We ran r²SCAN on CoHfSi2Zr in C2/m, monoclinic and found that its lattice parameter a is 9.857 angstrom, its lattice parameter b is 3.852 angstrom, its lattice parameter c is 9.375 angstrom, its crystal density is 8.175 g/cm3, its average distance from each atom to its closest neighbor is 2.452 angstrom and its β (conventional cell) is 118.6 degrees.